First-principles data

## monoclinic HfO2 (P21/c), In on Hf's site next to Nb on Hf's site, in its lowest form at each charge
HSEsol results
remark: the supercell may bias an open shell's anisotropy; not checked against measurements
P_min (q = -1, E_F at VBM), lowest principal value of the elastic dipole tensor P_ij (P > 0 for expansion): -0.2 eV
P_2 (principal elastic dipole components ordered P_1 ≤ P_2 ≤ P_3, positive = expansive), q = -1, E_F = E_VBM: 3.3 eV
highest elastic dipole principal value for the defect with charge -1, Fermi level at the top of the valence band (expansion positive): 5.9 eV

## monoclinic ZrO2 (P21/c), Mg on Zr's site next to Sc on Zr's site, in its lowest form at each charge
DFT-HSE06 results
remark: not checked against measurements
P_min (q = -1, E_F at VBM), lowest principal value of the elastic dipole tensor P_ij (P > 0 for expansion): -7.7 eV
P_2 (principal elastic dipole components ordered P_1 ≤ P_2 ≤ P_3, positive = expansive), q = -1, E_F = E_VBM: -5.1 eV
highest elastic dipole principal value for the defect with charge -1, Fermi level at the top of the valence band (expansion positive): 4.6 eV

## α-quartz SiO2 (P3221), Zr on Si's site next to interstitial H, in its lowest form at each charge
DD-r²SCAN results
remark: not checked against measurements
P_min (q = +1, E_F at VBM), lowest principal value of the elastic dipole tensor P_ij (P > 0 for expansion): -1.6 eV
P_2 (principal elastic dipole components ordered P_1 ≤ P_2 ≤ P_3, positive = expansive), q = +1, E_F = E_VBM: 4.3 eV
highest elastic dipole principal value for the defect with charge +1, Fermi level at the top of the valence band (expansion positive): 9.5 eV

## diamond cubic Si (Fd-3m), B on Si's site next to Pt on Si's site, in its lowest form at each charge
DFT-r2SCAN results
P_min (q = +1, E_F at VBM), lowest principal value of the elastic dipole tensor P_ij (P > 0 for expansion): -11.6 eV
P_2 (principal elastic dipole components ordered P_1 ≤ P_2 ≤ P_3, positive = expansive), q = +1, E_F = E_VBM: -11.6 eV
highest elastic dipole principal value for the defect with charge +1, Fermi level at the top of the valence band (expansion positive): -11.3 eV

## zinc-blende InP (F-43m), P on In's site next to Se on P's site, in its lowest form at each charge
DFT-HSE06 results
remark: the pair may not be bound
P_min (q = +2, E_F at VBM), lowest principal value of the elastic dipole tensor P_ij (P > 0 for expansion): -3.7 eV
P_2 (principal elastic dipole components ordered P_1 ≤ P_2 ≤ P_3, positive = expansive), q = +2, E_F = E_VBM: -3.7 eV
highest elastic dipole principal value for the defect with charge +2, Fermi level at the top of the valence band (expansion positive): 7.4 eV

## zinc-blende ZnSe (F4̄3m, no. 216), Se vacancy, in its lowest form at each charge
DD-r²SCAN results
remark: not checked against measurements
minimum principal component of the elastic dipole tensor for q = 0 (positive = expansive): -12.7 eV
second-largest principal component of the elastic dipole tensor for charge state 0 (positive if the defect expands the lattice): -12.7 eV
largest eigenvalue of the defect force-dipole tensor at charge 0 (positive when the defect expands the lattice): -4.9 eV

## HfZrO4 (Pc), Sc on Hf's site next to W on Hf's site, an ordered alloy, in its lowest form at each charge
DFT-r2SCAN results
remark: the supercell may bias an open shell's anisotropy; not checked against measurements
minimum principal component of the elastic dipole tensor for q = 0 (positive = expansive): -6.7 eV
second-largest principal component of the elastic dipole tensor for charge state 0 (positive if the defect expands the lattice): -4.7 eV
largest eigenvalue of the defect force-dipole tensor at charge 0 (positive when the defect expands the lattice): -3.1 eV

## argutite (GeO₂), substitutional Ga on the Ge site neighboring substitutional Si on the Ge site, in its lowest form at each charge
DD-r²SCAN results
remark: the supercell may bias an open shell's anisotropy; not checked against measurements
P_min (q = +1, E_F at VBM), lowest principal value of the elastic dipole tensor P_ij (P > 0 for expansion): -6.8 eV
P_2 (principal elastic dipole components ordered P_1 ≤ P_2 ≤ P_3, positive = expansive), q = +1, E_F = E_VBM: 1.3 eV
highest elastic dipole principal value for the defect with charge +1, Fermi level at the top of the valence band (expansion positive): 10.8 eV

## theta-Al₂O₃, substitutional Mg on the Al site neighboring substitutional Mg on the Al site, in its lowest form at each charge
DFT-HSE06 results
remark: the pair may not be bound; the supercell may bias an open shell's anisotropy; not checked against measurements
P_min (q = -1, E_F at VBM), lowest principal value of the elastic dipole tensor P_ij (P > 0 for expansion): 12.2 eV
P_2 (principal elastic dipole components ordered P_1 ≤ P_2 ≤ P_3, positive = expansive), q = -1, E_F = E_VBM: 14.0 eV
highest elastic dipole principal value for the defect with charge -1, Fermi level at the top of the valence band (expansion positive): 19.0 eV

## 4H-SiC (P6₃mc, no. 186), substitutional O on the C site neighboring substitutional S on the C site, in its lowest form at each charge
DFT-HSE06 results
remark: not checked against measurements
P_min (q = +1, E_F at VBM), lowest principal value of the elastic dipole tensor P_ij (P > 0 for expansion): 6.7 eV
P_2 (principal elastic dipole components ordered P_1 ≤ P_2 ≤ P_3, positive = expansive), q = +1, E_F = E_VBM: 11.8 eV
highest elastic dipole principal value for the defect with charge +1, Fermi level at the top of the valence band (expansion positive): 30.7 eV

## wurtzite GaN (P6₃mc, no. 186), substitutional Ca on the Ga site neighboring substitutional P on the N site, in its lowest form at each charge
DFT-HSE06 results
remark: not checked against measurements
P_min (q = +1, E_F at VBM), lowest principal value of the elastic dipole tensor P_ij (P > 0 for expansion): 19.8 eV
P_2 (principal elastic dipole components ordered P_1 ≤ P_2 ≤ P_3, positive = expansive), q = +1, E_F = E_VBM: 31.6 eV
highest elastic dipole principal value for the defect with charge +1, Fermi level at the top of the valence band (expansion positive): 38.9 eV

## CaF2 (Fm-3m), Zn on Ca's site next to a vacancy of Ca, in the lowest form on its migration path
DFT-r2SCAN results
remark: a rival form or path lies close; not checked against measurements
P_min (q = -2, E_F at VBM), lowest principal value of the elastic dipole tensor P_ij (P > 0 for expansion): 3.6 eV
P_2 (principal elastic dipole components ordered P_1 ≤ P_2 ≤ P_3, positive = expansive), q = -2, E_F = E_VBM: 5.3 eV
highest elastic dipole principal value for the defect with charge -2, Fermi level at the top of the valence band (expansion positive): 7.5 eV

## diamond-cubic Ge (Fd3̄m, no. 227), As-vacancy complex, in its lowest form at each charge
DFT-r2SCAN results
remark: the spin is unsure
P_min (q = -1, E_F at VBM), lowest principal value of the elastic dipole tensor P_ij (P > 0 for expansion): -10.4 eV
P_2 (principal elastic dipole components ordered P_1 ≤ P_2 ≤ P_3, positive = expansive), q = -1, E_F = E_VBM: -10.4 eV
highest elastic dipole principal value for the defect with charge -1, Fermi level at the top of the valence band (expansion positive): -1.1 eV

## cubic Sc2O3 (Ia-3), Fe on Sc's site next to a vacancy of Sc, in the lowest form on its migration path
DFT-r2SCAN results
remark: a rival form or path lies close; the supercell may bias an open shell's anisotropy; not checked against measurements
P_min (q = -3, E_F at VBM), lowest principal value of the elastic dipole tensor P_ij (P > 0 for expansion): 3.7 eV
P_2 (principal elastic dipole components ordered P_1 ≤ P_2 ≤ P_3, positive = expansive), q = -3, E_F = E_VBM: 4.8 eV
highest elastic dipole principal value for the defect with charge -3, Fermi level at the top of the valence band (expansion positive): 12.1 eV

## rhombohedral LaAlO3 (R-3c), Hf on Al's site next to a vacancy of La, in its lowest form at each charge
DD-r²SCAN results
remark: rough, as the host's stress is far from linear; not checked against measurements
P_min (q = -2, E_F at VBM), lowest principal value of the elastic dipole tensor P_ij (P > 0 for expansion): 13.0 eV
P_2 (principal elastic dipole components ordered P_1 ≤ P_2 ≤ P_3, positive = expansive), q = -2, E_F = E_VBM: 20.0 eV
highest elastic dipole principal value for the defect with charge -2, Fermi level at the top of the valence band (expansion positive): 21.8 eV

## zircon-type ZrSiO₄, substitutional La on the Zr site neighboring a H interstitial defect, in its lowest form at each charge
DFT-HSE06 results
remark: not checked against measurements
minimum principal component of the elastic dipole tensor for q = 0 (positive = expansive): 22.9 eV
second-largest principal component of the elastic dipole tensor for charge state 0 (positive if the defect expands the lattice): 26.1 eV
largest eigenvalue of the defect force-dipole tensor at charge 0 (positive when the defect expands the lattice): 30.5 eV

## HfSiO₄ (I4₁/amd, no. 141), substitutional Al on the Si site neighboring substitutional P on the Si site, in its lowest form at each charge
DD-r²SCAN results
remark: not checked against measurements
minimum principal component of the elastic dipole tensor for q = 0 (positive = expansive): 3.6 eV
second-largest principal component of the elastic dipole tensor for charge state 0 (positive if the defect expands the lattice): 3.6 eV
largest eigenvalue of the defect force-dipole tensor at charge 0 (positive when the defect expands the lattice): 6.4 eV

## zinc-blende ZnS (F-43m), Al on Zn's site next to a vacancy of S, in its lowest form at each charge
DFT-r2SCAN results
remark: the pair may not be bound; not checked against measurements
P_min (q = +3, E_F at VBM), lowest principal value of the elastic dipole tensor P_ij (P > 0 for expansion): 13.9 eV
P_2 (principal elastic dipole components ordered P_1 ≤ P_2 ≤ P_3, positive = expansive), q = +3, E_F = E_VBM: 13.9 eV
highest elastic dipole principal value for the defect with charge +3, Fermi level at the top of the valence band (expansion positive): 15.7 eV

## beta-Ga2O3 (C2/m), Li on Ga's site next to Ti on Ga's site, in its lowest form at each charge
DFT-HSE06 results
remark: not checked against measurements
P_min (q = -1, E_F at VBM), lowest principal value of the elastic dipole tensor P_ij (P > 0 for expansion): 3.9 eV
P_2 (principal elastic dipole components ordered P_1 ≤ P_2 ≤ P_3, positive = expansive), q = -1, E_F = E_VBM: 4.3 eV
highest elastic dipole principal value for the defect with charge -1, Fermi level at the top of the valence band (expansion positive): 4.6 eV

## Nb (Im3̄m, no. 229), substitutional vanadium dopant neighboring a vacancy, in the lowest form on its migration path
DFT-PBEsol results
remark: this method missed its lab check
lowest eigenvalue of the elastic dipole tensor (positive for lattice expansion): -14.4 eV
P_2, elastic dipole tensor eigenvalue with P_1 ≤ P_2 ≤ P_3 (positive for expansion): -14.4 eV
largest eigenvalue of the defect force-dipole tensor (positive when the defect expands the lattice): -13.1 eV

## zinc-blende GaAs (F-43m), interstitial S, in the lowest form on its migration path
DFT-r2SCAN results
remark: this method missed its lab check
minimum principal component of the elastic dipole tensor for q = 0 (positive = expansive): 4.3 eV
second-largest principal component of the elastic dipole tensor for charge state 0 (positive if the defect expands the lattice): 6.5 eV
largest eigenvalue of the defect force-dipole tensor at charge 0 (positive when the defect expands the lattice): 21.5 eV

## rutile SnO2 (P42/mnm), Cr on Sn's site, in its lowest form at each charge
DFT-r2SCAN results
remark: the supercell may bias an open shell's anisotropy; not checked against measurements
minimum principal component of the elastic dipole tensor for q = 0 (positive = expansive): -11.9 eV
second-largest principal component of the elastic dipole tensor for charge state 0 (positive if the defect expands the lattice): -10.7 eV
largest eigenvalue of the defect force-dipole tensor at charge 0 (positive when the defect expands the lattice): -8.9 eV